Computed values

[HSE] Mg2GaSbN4 (space group Pmn2_1, no. 31): calculated electronic band gap = 2.64 eV